{"formula": "TaMoSe2Te2", "sg": "P3m1", "case": "+2.4% biaxial strain in the (0001) plane, other dimensions held", "xc": "rev-vdW-DF2", "average nearest-neighbor distance ⟨dNN⟩ [Å]": 2.661, "shortest bond length from Te to its first coordination sphere [Å]": 2.752, "distance from tellurium to the furthest atom in its first coordination sphere [Å]": 2.810}
{"formula": "GeSe2", "case": "sheet, +0.8% biaxial strain in its plane", "xc": "DFT-r2SCAN", "average nearest-neighbor distance ⟨dNN⟩ [Å]": 2.568, "vertical distance between the top and bottom atoms [Å]": 2.964, "shortest bond length from Se to its first coordination sphere [Å]": 2.568, "distance from selenium to the furthest atom in its first coordination sphere [Å]": 2.568}
{"formula": "tetragonal Ba2AlTaO6", "sg": "P4/mmm", "case": "lattice parameters set to Ba2FeTaO6 values", "xc": "DFT-PBEsol", "average nearest-neighbor distance ⟨dNN⟩ [Å]": 2.140, "average nearest-neighbor distance at the 6-coordinate Al site [Å]": 2.041}
{"formula": "monoclinic HgZn5S6", "sg": "Pm", "case": "lattice parameters set to HgZn5Se6 values", "xc": "DFT-r2SCAN", "average nearest-neighbor distance ⟨dNN⟩ [Å]": 2.456, "average nearest-neighbor distance at the 4-coordinate S site [Å]": 2.492}
{"formula": "monoclinic SnHfSiO6", "sg": "P2", "case": "lattice parameters set to SnGeSiO6 values", "xc": "DFT (LDA)", "average nearest-neighbor distance ⟨dNN⟩ [Å]": 1.721, "average nearest-neighbor distance at the 4-coordinate Hf site [Å]": 1.880}
{"formula": "tetragonal BaSrTi2O6", "sg": "P4mm", "case": "(001)-plane biaxial strain: +3%, cell clamped out of plane", "xc": "DFT-PBEsol", "average nearest-neighbor distance ⟨dNN⟩ [Å]": 2.108, "shortest bond length from Sr to its first coordination sphere [Å]": 2.732, "distance from strontium to the furthest atom in its first coordination sphere [Å]": 2.863}
{"formula": "PtAl7", "sg": "Cmmm", "case": "on the lattice of NiAl7", "xc": "DFT-PBE", "average nearest-neighbor distance ⟨dNN⟩ [Å]": 2.715, "average nearest-neighbor distance at the 12-coordinate Pt site [Å]": 2.761}
{"formula": "hexagonal Be5Hf", "sg": "P6/mmm", "case": "sheared by +1.5% between the [1-100] and [0001] axes", "xc": "DFT-PBE", "average nearest-neighbor distance ⟨dNN⟩ [Å]": 2.226, "shortest bond length from Hf to its first coordination sphere [Å]": 2.616, "distance from hafnium to the furthest atom in its first coordination sphere [Å]": 2.862}